DFT results

Within HISS, the monoclinic Cd3 S3 Te2 Zn2(010) surface (space group Cm) (4.2 Å thin film) is found to have an electron affinity χ of 3.1 eV.
Within DFT-r2SCAN, the tetragonal Nb1 Ta4 W1(110) surface (space group P4/mmm) (4.6 Å thin film) (remark: doubtful) is found to have a DOS near EF (about ±0.2 eV) of 1.218 states/eV per atom.
Substitutional niobium on the tantalum site (NbTa) (site 1 of 2) in rhombohedral C3 Hf1 Mo1 Ta2 (space group R3m) (1-in-8 replacement) was studied in r2SCAN+SOC, where its DOS near EF (about ±0.4 eV) equals 0.271 states/eV per atom.
the tetragonal Hf4 In5 Mg1(101) surface (space group P4/mmm) (12.2 Å thin film) was studied in HISS, where its DOS near EF (about ±0.2 eV) equals 0.512 states/eV per atom.